Calculated properties

Calculations on LiAgBr2 [I-42d] with r2SCAN+rVV10 yield a shear modulus of 3.6 GPa and a Young's modulus of 10.3 GPa. With r2SCAN+rVV10, we obtain for monoclinic ZnV2O6 (zinc metavanadate) [C2, #5] a shear modulus of 9.6 GPa and a Young's modulus of 23.6 GPa.